First-principles data

Compound, Symmetry, Case, Functional, Remark, Result
MoO2Cl2 on a GaAs(110) slab terminated by one OH per top Ga atom and one H per top As atom, -, "coverage 0.74 per nm², intact", HSE06-D3//r2SCAN+rVV10, "not checked against measurements; the surface is metastable, as it has a lower form; at best metastable, as a reacted form is lower in r2SCAN+rVV10", "electronic adsorption energy ΔE_ads, exothermic negative -1.38 eV"
"aluminum dangling bond with three N neighbours plus an added O atom, near the interface of Si3N4 grown on the polar faces of Al0.25Ga0.75N", -, "0.7 Å into the Al0.25Ga0.75N from interface 1, the metal face, (0001), of Al0.25Ga0.75N against Si3N4", r2SCAN, "one site in one model; the site was built around H, so may be tight; a lower structure may be missing; the passivant also bonds to other atoms; the defect moves or rebonds away from this site; not checked against measurements", "energy gain on capture of a free O atom (positive if bound) without change of the charge state -1 11.07 eV; oxygen binding energy referenced to the free atom (Fermi energy at the Al0.25Ga0.75N valence-band maximum, positive if favourable) 5.14 eV; E_bind(O) (isolated-atom reference, exothermic positive, E_F at midgap of Al0.25Ga0.75N) 8.04 eV; energy cost of removing the bound O as a free atom with E_F at the conduction band edge of Al0.25Ga0.75N 10.56 eV"
Pt, "Fm-3m, No. 225", W substituting for Pt at the unstable stacking fault for 1/6[11-2] slip on (111), PBEsol on r2SCAN geometries, not checked against measurements; the reference site may not be converged, "E_seg at the site nearest the fault plane, negative for binding -0.042 eV; E_seg at the most stable site near the fault, negative for binding -0.042 eV"
an N vacancy with added 2 F near the interface of Si2N2O on Si(001), -, 0.2 Å into the Si from interface 1, HSE06, one site in one model; this method missed its lab check, "isotropic HFCC (29Si) of the atom with the largest spin population, charge state 0 -353.6 MHz"